Computed values

cobalt gallium germanide Co₄Ga₃Ge [P4/mmm, no. 123] by DFT-HSE06 -> net magnetic moment μ 0.4 μB per atom
intermetallic Co₄Ni [Immm, no. 71] by rVV10 -> DOS near EF (about ±0.2 eV) 1.103 states/eV per atom, electron spin polarization in an energy window around EF -72.41 %, highest spin magnetic moment among all atomic sites 1.627 μB
ruthenium tungsten oxide RuWO₅ [Amm2, no. 38], substitutional N impurity at the O site (next to 1 Ru and 2 W), -0.75% biaxial strain in the (100) plane (indexed on the ordered cell), 5% N doping by DFT-PBEsol -> DOS near EF (about ±0.4 eV) 0.315 states/eV per atom
calcium ruthenium rhodium carbide CaRuRhC₂ [I-4m2, no. 119], (100) surface plane, 3.7 Å thick by SOGGA (remark: doubtful) -> WF 4.7 eV
TiTa2Ge6 [C222] by DFT-PBEsol -> E_form -0.4 eV per atom
intermetallic MgNi₂Al [Fm-3m, no. 225], (110) surface plane, 4.1 Å thick by BLYP (remark: doubtful: it includes the strain energy of another functional's geometry) -> surface energy γ 0.8 J m-2
hafnium zirconium tantalum sulfide HfZrTaS₆ [P3m1, no. 156], substitutional Cr impurity at the Ta site, 1 out of 4 by r2SCAN+rVV10 (remark: doubtful) -> M_tot per cell 3.195 μB
KCaBr₃ (potassium calcium bromide) [R-3, no. 148], (0001) surface plane, 14.3 Å thick by WC -> EA 3.2 eV
GaAl₅As₄Sb₂ [P2, no. 3], neutral As-site vacancy (site 1 of 3), 24-atom host supercell, chemical potentials taken from the elemental phases by DFT-r2SCAN -> E_f 4.1 eV
intermetallic Zn₃Al [P4/mmm, no. 123], substitutional Ag impurity at the Zn site (next to 4 Al and 8 Zn), 1 out of 24 by DFT-r2SCAN -> DOS near EF (about ±0.4 eV) 0.277 states/eV per atom
potassium sodium niobium oxide K₂NaNbO₄ [I-4, no. 82] by DFT-HSE06 -> calculated lowest direct bandgap 5.482 eV
hexagonal perovskite Ba₃LaRu₂O₉, neutral Ru self-interstitial, 30 atoms per supercell by DFT-r2SCAN -> M_tot per cell 6 μB, highest spin magnetic moment among all atomic sites 0.954 μB
intermetallic Sc₂Au₆In [C2/m, no. 12] by MACE-MPA-0 (machine-learned potential) (remark: without LO-TO splitting) -> maximum zone-center phonon frequency (no LO-TO splitting) 198 1/cm
ordered Ga₀.₄Al₀.₆N [C2/m, no. 12] by DFT-HSE06 -> cell volume per atom 9 Å³ per atom
hafnium tantalum carbide Hf₂Ta₄C₅ [C2/m, no. 12] by rev-vdW-DF2 -> DOS near EF (about ±0.4 eV) 0.324 states/eV per atom
Ca₄AsS₂Cl [I4/mmm, no. 139], substitutional Te impurity at the As site, 1 out of 4 by DFT-r2SCAN -> calculated largest energy gap near the Fermi level 1.660 eV, calculated E_gap (HOMO-LUMO) 0.000 eV
NbMo₃Se₆Te₂ [P3m1, no. 156], neutral Mo-on-Se antisite (site 4 of 6), 36-atom host supercell, chemical potentials taken from the elemental phases by rVV10 (remark: doubtful: the cells may differ in a second way, such as a distortion that only some of them made, so their differences needn't come from the stated change) -> E_f 3.6 eV
La3IrIn3Sn2 [P-62m] by r2SCAN+SOC -> E_form -0.8 eV per atom
Ti₆In₆P₂N [C2/m, no. 12] by PET-OMAD-S (machine-learned potential) -> polycrystalline shear modulus in the Voigt-Reuss-Hill approximation 46.38 GPa, isotropic Young's modulus in the Voigt–Reuss–Hill (VRH) scheme 118.5 GPa, Γ-point frequency of the computational cell's topmost phonon branch 531.5 1/cm, excess enthalpy over a mechanical mixture of R-3m Ti₂In₂N and R-3m Ti₂In₂P 24.04 meV per atom, isotropic Poisson ratio (VRH) 0.278, speed of sound (longitudinal, polycrystalline) 4.877 km s⁻¹
scheelite-type uranous silicate by PBEsol+SOC (remark: doubtful) -> DOS near EF (about ±0.4 eV) 0.857 states/eV per atom
hafnium tin oxide Hf₃SnO₈ [P2, no. 3], substitutional In impurity at the Hf site (site 1 of 3), 1 out of 6 by DFT-HSE06 -> M_tot per cell 1 μB, highest spin magnetic moment among all atomic sites 0.315 μB
Li2In2SiS6 [Cc], neutral Li-on-Si antisite, 44-atom cell by r2SCAN+D4 -> M_tot per cell 1 μB, highest spin magnetic moment among all atomic sites 0.239 μB
HfZrMoIr [F-43m], (110) surface, 6.9 Å film by DFT (LDA) -> DOS near EF (about ±0.2 eV) 1.188 states/eV per atom
potassium calcium bromide K₂CaBr₄ [C2/m, no. 12], (100) surface plane, 6.1 Å thick by GAM -> EA 1.8 eV